Calculated properties

Calculations on the (100) facet of AlBP₂ (Pmn2₁) (12.1 Å thin film) with HISS yield a valence band maximum below the vacuum level of 6.0 eV.
With PBEsol, we obtain for Re substituting for Cd in stannite Cu2CdSiTe4 (I-42m) (1 in 4) (remark: doubtful) an energy of substitution of 3.9 eV.
With LDA, we obtain for the (001) facet of scandium(III) telluride (Fddd) (18.2 Å thin film) a calculated minimum vertical band gap of 0.308 eV.
With r²SCAN, we obtain for mercury replacing zinc (Hg_Zn) (site 1 of 4) in Cd₂Zn₄S₃Se₃ (Pm) (1 out of 8) an energy of substitution of 1.4 eV.
With PBEsol, we obtain for ordered CsZn₁.₅Cd₂.₅PAs₂ (Fmm2) (remark: doubtful: the cell and its end members may not have kept one structure) a mixing enthalpy with respect to P4/mmm CsZn₄PAs₂ and P4/mmm CsCd₄PAs₂ of 28.84 meV per atom.
Calculations on a neutral vacant magnesium site (Va_Mg) (11-fold site) in SrMg₆Au₄ (P6̄m2) (relative to the pure elements, supercell of 33 atoms) with MACE-MPA-0 (machine-learned potential) yield a formation energy E_f of 1.4 eV.
Calculations on ZnHfN₂ (I4̄2d) with HSE06 yield a calculated largest spacing between adjacent energy levels near the Fermi level of 3.247 eV and a calculated energy of the lowest unoccupied state relative to the highest occupied state of 3.247 eV.
With r2SCAN+SOC, we obtain for the (110) facet of Ta₅RhPt₄ (P4/mmm) (7.9 Å thin film) a WF of 4.6 eV.
Calculations on the (100) facet of ordered CuIn₀.₅Al₀.₅Te₂ (I4̄2m) (15.2 Å thin film) with optPBE-vdW (remark: doubtful: it includes the strain energy of another functional's geometry) yield an E_surf of 0.5 J/m².
Calculations on a neutral Rh-on-Zr antisite in ZrMnRh2 (Fm-3m) (32-atom cell, from the pure elements) with r2SCAN+rVV10 yield a formation energy E_f of 2.6 eV.
Calculations on V₃Mo₃Al (P1̄) with r²SCAN yield a lattice parameter along the a axis of 5.332 Å, a b lattice parameter of 6.638 Å, a unit-cell edge length c of 6.716 Å, a density ρ of 7.677 g/cm3, an average nearest-neighbor distance of 2.598 Å and a shortest interatomic contact of 2.546 Å.
With PBEsol, we obtain for VFe₂SnPb₂ (Amm2) a heat of formation of 0.2 eV atom⁻¹.
With r²SCAN, we obtain for Ba₂MgF₆ (I4/mmm) (remark: doubtful) a hole conductivity effective mass (directional harmonic mean) of 2.792 mₑ.
Calculations on KRbCdSiS₄ (I222) with PBEsol yield a hole conductivity effective mass (directional harmonic mean) of 0.841 mₑ.
With GAM, we obtain for a neutral F interstitial in CsHPtF6 (C2) (36-atom cell, from the pure elements) (remark: doubtful: it includes the strain energy of another functional's geometry) a formation energy E_f of -0.7 eV.
Calculations on a (100)-oriented film of ordered Hf₀.₅Ti₀.₅VO₄ (about 10 Å thick, orientation given in the ordered crystal's axes, with selenium in place of the outermost oxygen) with HSE06 yield a DOS near EF (about ±0.2 eV) of 0.082 states/eV per atom, a near-EF spin polarization of 67.13 % and a max. atomic spin moment ms of 1.259 μ_B.